Compound; Symmetry; System; Method; Remark; Result
hexagonal Ca5Ru19P12; No. 189; -; DFT-r2SCAN; -; average volume per atom 14.8 A^3/atom
cubic Mn6Ga2C; No. 225; -; DFT-r2SCAN; -; "mass density 6.80 g/cm3; decomposition energy (negative if stable) 6 meV/atom; cohesive energy of the solid 3.79 eV atom⁻¹; electronic density of states at the Fermi level N(E_F) 0.29 per eV per atom"
baddeleyite-type hafnium oxide; -; -; DFT-r2SCAN; -; "elongation of the Wulff shape 1.05; flatness of the equilibrium crystal shape 1.12; Wulff area fraction of the main facet family 48 %; weighted surface energy of the Wulff shape 1.40 J m-2; energy of formation of a 5 nm nanocrystal -3.666 eV atom⁻¹; sphericity of the Wulff shape 0.89"
tetragonal VZn8Si7Sb16; No. 82; non-spin-polarized; HSEsol; -; average volume per atom 26.8 A^3/atom
monoclinic Sr2ErBiO6(1 1 1) surface; No. 14; on: cation; DFT-r2SCAN; with the H2O split; E_ads (H2O, metal/metalloid ion site) -2.49 eV
rhombohedral Tm4N3S; No. 166; -; DFT-HSE06; -; average volume per atom 15.1 A^3/atom
NbAs2; C2/m; -; DFT-r2SCAN; -; net spin moment 0.00 μB/atom
orthorhombic Co3RuGa4; No. 47; -; DFT-r2SCAN; -; "mass density 9.46 g/cm3; decomposition energy (negative if stable) 28 meV/atom; cohesive energy of the solid 4.21 eV atom⁻¹; electronic density of states at the Fermi level N(E_F) 0.25 per eV per atom"
monoclinic gadolinium pyrosilicate (Gd2Si2O7); No. 14; -; DFT-r2SCAN; the magnetic order is undecided; "maximum local magnetic moment 6.88 μB; saturation magnetization 0.00 T; energy of the lowest non-ferromagnetic order relative to the ferromagnetic state -1 meV per magnetic atom"
ZrAuCd; P63/mmc; -; DFT-r2SCAN; -; net spin moment 0.00 μB/atom
hexagonal Er3Pd2CuIn3(11-21) surface; No. 189; -; DFT-r2SCAN; -; γ_surf 1.17 J m-2
orthorhombic Mn2Fe3Ga3; No. 65; -; DFT-r2SCAN; -; "mass density 7.87 g/cm3; decomposition energy (negative if stable) 41 meV/atom; cohesive energy of the solid 3.76 eV atom⁻¹; electronic density of states at the Fermi level N(E_F) 0.42 per eV per atom"
monoclinic MgSnAsP; No. 9; -; DFT-r2SCAN; -; "mass density 3.93 g/cm3; decomposition energy (negative if stable) 2 meV/atom; cohesive energy of the solid 3.22 eV atom⁻¹"
triclinic AlSb2Se2Cl4; No. 2; -; r2SCAN+rVV10; -; "G 5 GPa; Young's modulus (Y) 14 GPa"
tetragonal LaCuSb2(1 0 3) surface; No. 129; -; r2SCAN+rVV10; -; workfunction 3.97 eV
monoclinic Mn4FeGa; No. 12; -; DFT-r2SCAN; -; net spin moment 0.00 μB/atom